Computed values

## Zr4WC5 (R-3m), -1.5% uniaxial strain along [0001]
PBEsol results
mean lateral strain ε_lat: 0.388 %

## SnO, atomically thin sheet, isotropic in-plane strain of -1%
PBE results
lowest ω_opt(Γ) (< 0 if imaginary): 105.6 cm-1